{"compound": "Na4CeNp3N8", "space_group": "R-3m", "method": "r2SCAN", "absolute local spin moment on Np including SOC [Bohr magnetons]": 1.55, "absolute local spin moment on N including SOC [Bohr magnetons]": 0.12, "total spin moment M_spin with spin–orbit coupling (SOC) [μB per formula unit]": 4.62}
{"compound": "Fr2CaZn3F12", "space_group": "R-3m", "method": "r2SCAN", "absolute local spin moment on Zn including SOC [Bohr magnetons]": 0.23, "total spin moment M_spin with spin–orbit coupling (SOC) [μB per formula unit]": 1.99}
{"compound": "Na3CePa2Se6", "space_group": "C2/m", "method": "r2SCAN+rVV10", "absolute local spin moment on Ce including SOC [Bohr magnetons]": 1.15, "absolute local spin moment on Pa including SOC [Bohr magnetons]": 1.20}
{"compound": "TlU(AsO4)2", "space_group": "P-3m1", "method": "r2SCAN+U", "absolute local spin moment on U including SOC [Bohr magnetons]": 0.82, "total spin moment M_spin with spin–orbit coupling (SOC) [μB per formula unit]": 0.93}
{"compound": "FeRh2Ir9", "space_group": "P4/mmm", "method": "r2SCAN", "absolute local spin moment on Fe including SOC [Bohr magnetons]": 3.14}
{"compound": "La2RhPt3P4", "space_group": "P-4m2", "method": "r2SCAN", "absolute local spin moment on Rh including SOC [Bohr magnetons]": 0.00}
{"compound": "SrPuNbO6", "space_group": "P-31c", "method": "r2SCAN", "absolute local spin moment on Pu including SOC [Bohr magnetons]": 2.54}
{"compound": "Ni7Pt5", "space_group": "Pmmm", "method": "r2SCAN", "absolute local spin moment on Ni including SOC [Bohr magnetons]": 0.95, "absolute local spin moment on Pt including SOC [Bohr magnetons]": 0.35, "total spin moment M_spin with spin–orbit coupling (SOC) [μB per formula unit]": 7.89}
{"compound": "NiAuO2", "space_group": "P63/mmc", "method": "r2SCAN+U", "absolute local spin moment on Ni including SOC [Bohr magnetons]": 1.42, "absolute local spin moment on Au including SOC [Bohr magnetons]": 0.14, "total spin moment M_spin with spin–orbit coupling (SOC) [μB per formula unit]": 1.16}
{"compound": "Ca2NiPtO6", "space_group": "P21/c", "method": "r2SCAN+U", "absolute local spin moment on Ni including SOC [Bohr magnetons]": 1.56, "absolute local spin moment on Pt including SOC [Bohr magnetons]": 0.36, "absolute local spin moment on O including SOC [Bohr magnetons]": 0.11, "total spin moment M_spin with spin–orbit coupling (SOC) [μB per formula unit]": 0.43}
{"compound": "CsKEu2Bi2", "space_group": "P4mm", "method": "r2SCAN+rVV10", "absolute local spin moment on Eu including SOC [Bohr magnetons]": 6.91, "total spin moment M_spin with spin–orbit coupling (SOC) [μB per formula unit]": 13.98}
{"compound": "MnPt5", "space_group": "P4/mmm", "method": "r2SCAN", "absolute local spin moment on Mn including SOC [Bohr magnetons]": 3.90}
{"compound": "Rb3Li2AuF9", "space_group": "P-3m1", "method": "r2SCAN", "absolute local spin moment on Au including SOC [Bohr magnetons]": 0.40}
{"compound": "MoCrIr2", "space_group": "P4/mmm", "method": "r2SCAN", "absolute local spin moment on Mo including SOC [Bohr magnetons]": 0.16, "absolute local spin moment on Cr including SOC [Bohr magnetons]": 2.65}
{"compound": "Rb5As2I2", "space_group": "Cmce", "method": "r2SCAN+rVV10", "absolute local spin moment on As including SOC [Bohr magnetons]": 0.16, "total spin moment M_spin with spin–orbit coupling (SOC) [μB per formula unit]": 0.99}
{"compound": "Yb2Ti2O5Se2", "space_group": "C2/m", "method": "r2SCAN", "absolute local spin moment on Yb including SOC [Bohr magnetons]": 0.60}